Calculated properties

Within PBEsol, HgZn3S3Se (R3m) is found to have an average volume per atom of 21.4 Å³/atom.

Within PBEsol, Al2NAs (Pmn21) is found to have an average volume per atom of 15.3 Å³/atom.

trigonal Sn3Ge4C(11-20) surface (P3m1) (6.1 Å thick film) was studied in HSE06, where its work function φ equals 4.33 eV.

A neutral C interstitial in Zr4C3Si (P63/mmc) (64-atom cell, from the pure elements) was studied in HSE06 (remark: doubtful: it includes the strain energy of another functional's geometry), where its defect formation energy equals 1.14 eV.